First-principles data

Compound & Symmetry & Case & Functional & Mean atomic volume [Å^3/atom] \\
\hline
VPtTe$_4$ & P2/m & - & PBE+D3(BJ) & 24.5 \\
AgBiCl$_4$ & C2/m & - & PBE+D3(BJ) & 27.6 \\
SrAl$_2$HfO$_6$ & Imm2 & -3% uniaxial strain along [100] & SevenNet-0+D3(BJ) (machine-learned potential) & 10.1 \\
TaNbC & P$\bar{3}$m1 & +1.5% biaxial strain in the (11-20) plane & DFT-LDA & 13.7 \\
ordered Sc$_{0.5}$Al$_{1.5}$BN$_3$ & P3m1 & - & PET-MAD-S 1.6 (machine-learned potential) & 9.5 \\
WTaTe4 & P-6m2 & - & rev-vdW-DF2 & 26.2 \\
In4Se3S & P3m1 & - & PBE+D3(BJ) & 28.4 \\
YScSi$_2$O$_7$ & C2 & +3% biaxial strain in the (010) plane & PET-OMAD-S+D3(BJ) (machine-learned potential) & 12.3 \\
ordered HgS$_{0.25}$Se$_{0.5}$Te$_{0.25}$ & Cm & - & BLYP & 33.8 \\
Ti$_3$Ni$_3$Al$_2$ & Pm & - & PET-OMat-S (machine-learned potential) & 13.8 \\
ordered Mg$_{0.25}$Zn$_{0.75}$S & Pmm2 & - & SevenNet-0 (machine-learned potential) & 20.9 \\
ZnIn$_5$ & R32 & -0.5% biaxial strain in the (0001) plane & MACE-MPA-0 (machine-learned potential) & 25.4 \\